[MACE-MPA-0 (machine-learned potential)] Au4NiGa in Cmmm: bulk modulus = 129 GPa